Simulation summary

When La_Ba (site 2 of 2) in 9R-BaRuO3 (1 out of 6) is calculated with AM05, the density of states within about 0.4 eV of the Fermi level is 0.587 states/eV per atom.
When Ni substituting for Ga (site 1 of 2) in Mg3Ga2Si3N8 (space group P-4) (1 in 4) is calculated with DSH, the calculated widest gap near the Fermi level is 4.212 eV, the calculated gap between filled and empty levels is 4.212 eV, the net spin moment of the cell is 3 μB and the largest spin moment on one atom is 2.259 μB.